## ordered TiS1.5Se0.5 [Cm], ultrathin sheet, 1L
PBE+D3(BJ) results
cleavage energy Ecl: 0.50 J m-2

## CdCaI4 [P2/m], ultrathin sheet, 2 layers thick
PBE+D3(BJ) results
cleavage energy Ecl: 0.21 J m-2

## CdCl2-type CoCl2 [R-3m], sheet, 3 layers
r2SCAN+rVV10 results
cleavage energy Ecl: 0.23 J m-2

## ordered FeSe0.5Te0.5 [P4/nmm], ultrathin sheet, 3 layers thick
PBE+D3(BJ) results
cleavage energy Ecl: 0.59 J m-2

## indium monosulfide [P-6m2], ultrathin sheet, 2 layers thick
MACE-MPA-0+D3(BJ) (machine-learned potential) results
cleavage energy Ecl: 0.31 J m-2

## brucite MgH2O2, ultrathin sheet, 1L
r2SCAN+D3(BJ) results
cleavage energy Ecl: 0.65 J m-2

## 3R-molybdenum diselenide, ultrathin sheet, 2 layers thick
PET-OMat-S+D3(BJ) (machine-learned potential) results
cleavage energy Ecl: 0.55 J m-2

## BiSb3Te6 [Cm], ultrathin sheet, 2 layers thick
SevenNet-l3i5+D3(BJ) (machine-learned potential) results
cleavage energy Ecl: 0.45 J m-2

## ZrTe5 [Cmcm], sheet, 2 layers
PBE+D3(BJ) results
remark: doubtful
cleavage energy Ecl: 0.38 J m-2

## orthorhombic Sb2Se3 [Pnma], sheet, 2 layers
optB88-vdW results
cleavage energy Ecl: 0.47 J m-2

## O1-nickel dioxide, ultrathin sheet, 1L
PET-OMat-S+D3(BJ) (machine-learned potential) results
cleavage energy Ecl: 0.43 J m-2

## Bi2Te2Se [R-3m], ultrathin sheet, 1L
PBE+D3(BJ) results
cleavage energy Ecl: 0.44 J m-2

## CdI2-type hafnium disulfide, ultrathin sheet, 3 layers thick
SevenNet-0+D3(BJ) (machine-learned potential) results
cleavage energy Ecl: 0.44 J m-2

## MoSeTe [R3m], ultrathin sheet, 1L
PBE+D3(BJ) results
cleavage energy Ecl: 0.59 J m-2

## SnZnBr6 [R3], ultrathin sheet, 3 layers thick
PBE+D3 results
cleavage energy Ecl: 0.21 J m-2

## Ga4TeSe2S [P2/m], ultrathin sheet, 1L
PBE+D3(BJ) results
cleavage energy Ecl: 0.30 J m-2

## germanium carbide [P63/mmc], ultrathin sheet, 2 layers thick
LDA results
cleavage energy Ecl: 0.20 J m-2

## SnPbI4 [P2/m], ultrathin sheet, 2 layers thick
PET-OMat-S+D3(BJ) (machine-learned potential) results
cleavage energy Ecl: 0.19 J m-2

## γ-indium monoselenide [R3m], ultrathin sheet, 1L
PBE+D3(BJ) results
cleavage energy Ecl: 0.30 J m-2

## barium tetrafluorostannate [P4/nmm], ultrathin sheet, 2 layers thick
PBE+D3 results
cleavage energy Ecl: 0.29 J m-2

## TiSSe [P-3m1], ultrathin sheet, 2 layers thick
PET-MAD-S 1.6 (machine-learned potential) results
remark: doubtful: it includes the strain energy of another functional's geometry
cleavage energy Ecl: -0.07 J m-2

## NbSe2 [P63/mmc], sheet, 3 layers
LDA results
cleavage energy Ecl: 0.37 J m-2

## SnSSe [Cm], ultrathin sheet, 2 layers thick
PBE+D3(BJ) results
cleavage energy Ecl: 0.35 J m-2

## ordered GaTe0.5Se0.5 [P-3m1], ultrathin sheet, 3 layers thick
PBE+D3(BJ) results
cleavage energy Ecl: 0.32 J m-2